H-terminated Si(111) (initially one H per surface Si) with 2.6 H atoms per nm² replaced by Br, recoil ejection of Br from the surface, kick along the outward normal to the Br atom, which has 1 Br-Si bond to the surface and is outermost, 1.15 nm² cell at 0 K; HSE06 on r2SCAN geometries (remark: the same calculation in r2SCAN missed its lab check on differences between elements' cohesive energies); neutral Br removal energy at frozen geometry: 3.62 eV
β-Si3N4(0001) with 6.0 NH2 and 6.0 NH per nm², then modified (added HCl: 0.7 per nm²), recoil ejection of Cl from the surface, kick along the outward normal to the Cl atom, which has no covalent bonds to the surface and is outermost, 1.50 nm² cell at 0 K; RPBE on r2SCAN geometries (remark: not checked against measurements; it's an ion on the surface but leaves neutral, so this includes moving an electron); neutral Cl removal energy at frozen geometry: 5.05 eV
α-quartz SiO2(0001) with 9.7 geminal silanols per nm², then modified (added HCl: 4.2 per nm²), recoil ejection of H3O from the surface, kick along the outward normal to the group H3O as a whole, which has no covalent bonds to the surface and whose O is outermost, 1.44 nm² cell at 0 K; r2SCAN+rVV10 on r2SCAN geometries (remark: not checked against measurements; it's an ion on the surface but leaves neutral, so this includes moving an electron); energy required to fully detach neutral H3O without re-optimisation of either fragment: 6.58 eV
Si0.5Ge0.5(100)-(2×1), with one Cl on each dimer atom, recoil ejection of GeCl from the surface, kick along the outward normal to the group GeCl as a whole, which has 2 Ge-Ge and 1 Ge-Si bonds to the surface and whose Ge lies 2.05 Å below the highest atom, 1.22 nm² cell at 0 K; r2SCAN+rVV10 on r2SCAN geometries (remark: not checked against measurements); energy required to fully detach neutral GeCl without re-optimisation of either fragment: 5.34 eV